First-principles data

Compound  Space group  System  Functional  Remark  Result
cubic Sc4PN3  Pm-3m  -  GGA-PBEsol  doubtful: the cell and its end members may not have kept one structure  energy of mixing ΔE_mix (reference states: ScN and ScP, both in space group Fm-3m) 355.4 meV/atom
tetragonal Al4FeNi3  P4/mmm  -  GGA-PBEsol  without LO-TO splitting  ω_max(Γ) 375 cm^-1
CsRb2TlCl4  P2/m  -  DFT-LDA  -  heat of formation -2.03 eV atom⁻¹
hexagonal AlPdTi  P6_3/mmc  -  r²SCAN  -  heat of formation -0.70 eV atom⁻¹
WSe3  Im-3  -  r²SCAN  -  heat of formation -0.20 eV atom⁻¹
SrPbF4  R-3m  on the lattice of SrCaF4  PBEsol+D3  -  computed band-gap energy 4.35 eV
orthorhombic Al2GaScN4  Pmm2  -  PET-OMAD-S (machine-learned potential)  -  mean atomic volume 11.6 Å3/atom
monoclinic Zn3AgKSO3  Cm  -  r²SCAN  doubtful: the cell and its end members may not have kept one structure  energy of mixing ΔE_mix (reference states: KAgZn3O4 and KAgZn3S4, both in space group Cm) 41.75 meV/atom
cubic Ag3Pt  Pm-3m  at 4 gigapascals  vdW-DF2  doubtful  density of electronic states g(E) within roughly 0.2 eV on either side of the Fermi level 0.270 states/eV per atom
rhombohedral CdMg3STe3  R3m  -  PET-OMat-S (machine-learned potential)  -  heat of formation -0.86 eV atom⁻¹
W2VC2Si  Cm  -  SevenNet-l3i5 (machine-learned potential)  -  heat of formation -0.04 eV atom⁻¹
SbTe2  C2/m  -  HSE06+D3(BJ)  -  heat of formation -0.07 eV atom⁻¹